First-principles data

Q: What does PET-OMat-S (machine-learned potential) give for ReSSe (space group R3m, #160) (remark: doubtful: it includes the strain energy of another functional's geometry)?
A: The ΔE_f is -0.17 eV atom⁻¹.